First-principles data

We ran r²SCAN on Ga2BaO4 (space group P21/c, no. 14) and found that its net spin moment is 0.0 μB per atom.